tetragonal AgCuMg4 (P4/mmm) was studied in N12, where its cell volume per atom equals 18.1 Å^3/atom. Within DFT-r2SCAN, rhombohedral Pb3CdS3Se (R3m) (remark: without LO-TO splitting) is found to have a highest optical phonon frequency at Γ of 274 cm-1. hexagonal Co2La2I (P-6m2) was studied in DFT-PBEsol, where its enthalpy of formation equals -0.67 eV per atom. cubic PtWTaTi (F-43m) was studied in DFT-HSE06, where its calculated energy band gap equals 0.00 eV. trigonal Ga2Li2ScCa (P-3m1) (ε_biax = +4.5% in the (0001) plane) was studied in DFT-HSE06, where its calculated energy band gap equals 0.00 eV. tetragonal TiGe2 (I4/mmm) was studied in PBEsol+DMFT, where its largest long-lived d-shell local moment in the paramagnetic state equals 0.222 μB, its largest instantaneous d-electron local moment equals 1.647 μB and its quasi-particle mass in units of the bare band mass equals 1.158. hexagonal CaNaAt3 (P63/mmc) (under an applied pressure of 3 GPa) was studied in r2SCAN+D4 (remark: without LO-TO splitting), where its highest optical phonon frequency at Γ equals 278 cm-1. ScSH (P-6m2) was studied in DFT (LDA), where its cell volume per atom equals 11.6 Å^3/atom. Within DFT (LDA), GaAlPSb (Pmc21) (remark: doubtful: it includes the strain energy of another functional's geometry) is found to have an enthalpy of formation of -0.26 eV per atom. trigonal WHfS2Te2 (P3m1) was studied in vdW-DF-cx+SOC, where its near-Fermi-level density of states (DOS, window half-width ≈ 0.2 eV) equals 0.391 states/eV per atom. Pd3NaAg2O6 (P2/m) was studied in DFT-PBEsol, where its enthalpy of formation equals -0.52 eV per atom. Within DFT-PBEsol, tetragonal ZnSrBa2 (P4/mmm) is found to have a room-temperature resistivity of 56.0 μΩ-cm. In experiments on unstrained CdS (sphalerite, F-43m), the band gap is 2.42 eV (298 K). Within GLLB-SC, zinc-blende CdS (F-43m) (sheared by +1.5% between the [110] and [001] axes) is found to have a calculated direct gap E_g,dir of 2.251 eV. rhombohedral CsCP (R3m) was studied in DFT-PBEsol, where its elastic-constant Debye temperature T_D equals 95.62 K. trigonal RhNaS2 (P-3m1) was studied in TASK (remark: doubtful), where its CBM effective mass equals 0.49 m_0. Within DFT-r2SCAN, orthorhombic AgSbSe2S (Cmc21) is found to have a mean S NN distance of 2.237 Å.